HSE06 gives Cd substituting for Zn in La4Pt3Zn (Pmm2) (1 in 4) an average DOS within approximately ±0.4 eV of the Fermi level of 0.642 states/eV per atom.
PBEsol gives Pb7S5Se2 (P-1) (remark: doubtful: it relaxed to a cell whose proportions differ from the given one's by over 8%) a lowest zone-center optical phonon frequency (negative if imaginary) of 35.74 cm⁻¹.
PBEsol predicts that Ga2YLa (P4/mmm) has an enthalpy of formation of -0.61 eV atom⁻¹.
PBEsol predicts that Ga3AgPd4La2 (P-4m2) (remark: doubtful: the k-mesh, or the interpolation on it, may be too coarse) has an average DOS within approximately ±0.4 eV of the Fermi level of 0.574 states/eV per atom.
HSE06 gives neutral hydrogen at an interstitial site in Pb2IrNaO6 (R3) (relative to the pure elements, supercell of 40 atoms) (remark: doubtful: it includes the strain energy of another functional's geometry) an E_form of -1.09 eV.
PET-MAD-S 1.6 (machine-learned potential) gives RhTa (P2/m) a lowest zone-center optical phonon frequency (negative if imaginary) of 56.14 cm⁻¹.
PET-OMat-S (machine-learned potential) predicts that Sc2MnFeCGe2 (Cm) has a mean atomic volume of 14.6 Å³ per atom.
SOGGA predicts that a (10-10) slab of Pb4S2SeTe (R-3m) (t_film = 6.2 Å) has an ionisation energy of 4.53 eV.
r²SCAN gives neutral nitrogen at an interstitial site in InMg8 (I4/mmm) (27 atoms per supercell) a greatest distance moved by any host atom of 0.091 angstrom.
HISS predicts that a (100) slab of CoHfSi (P4/nmm) (t_film = 11.1 Å) (remark: doubtful: it includes the strain energy of another functional's geometry) has a γ_surf of 2.83 J/m^2.
HSE06 gives BaGe7As6P6 (P-1) (remark: doubtful: it includes the strain energy of another functional's geometry) a formation energy referenced to the R-3 phases of BaGe7P12 and BaGe7As12 of 14.32 meV per atom.
HSE06 predicts that InPdPtZr (F-43m) has a calculated VBM–CBM gap of 0.00 eV.
r²SCAN+SOC gives Sn8Ge7Si (P1) an average DOS within approximately ±0.4 eV of the Fermi level of 0.097 states/eV per atom.
PBEsol gives Y3RhPd2InSn2 (Amm2) a lowest zone-center optical phonon frequency (negative if imaginary) of 91.65 cm⁻¹.
HSE06+D3(BJ) predicts that a free-standing 2D crystal of NiTeS (P3m1) (1-layer slab) (remark: doubtful) has a work function of 4.32 eV.
r²SCAN gives Zr2Hf3CN4 (I4mm) an a-axis lattice constant of 3.235 angstrom and a unit-cell parameter c of 22.89 angstrom.